Calculated properties

| compound | case | theory | remark | equilibrium charge state with E_F = E_VBM of GaN [e] | charge state with the lowest formation energy for E_F at the CBM of GaN [e] |
|---|---|---|---|---|---|
| Fe_Ga substitutional defect near the Al2O3/GaN(0001) interface | Ga-face GaN(0001)/Al2O3, interface no. 1, 3.4 Å on the GaN side | HISS | one site in one model; shallow levels aren't counted | 0.00 | -1 |
| N dangling bond (backed by two Si) near the interface of Si3N4 on GaN(1-100) | distance from interface 2 into the amorphous Si3N4: 3.4 Å | TASK | one site in one model; shallow levels aren't counted | 1 | -1 |
| dangling bond on a Ga atom bonded to three N, with O added, near the interface of SiO2 on the polar orientations of GaN | Ga-face GaN(0001)/SiO2, interface no. 1, 0.7 Å on the GaN side | HISS | one site in one model; shallow levels aren't counted; a lower structure may be missing; the passivant also bonds to other atoms | 1 | -1 |
| a Ga vacancy near the interface of pseudomorphic Al0.5Ga0.5N on GaN(0001) | 1.6 Å into the GaN from interface 2, the N face, (000-1), of GaN against Al0.5Ga0.5N, at a site bonded to 4 N | HSE06 | one site in one model; shallow levels aren't counted; the defect moves or rebonds away from this site | 4 | -3 |
| N vacancy with added 2 H near the interface of pseudomorphic Al0.25Ga0.75N on GaN(0001) | 1.0 Å into the Al0.25Ga0.75N from interface 1, the Ga face, (0001), of GaN against Al0.25Ga0.75N | HSE06 | one site in one model; shallow levels aren't counted | 3 | 1 |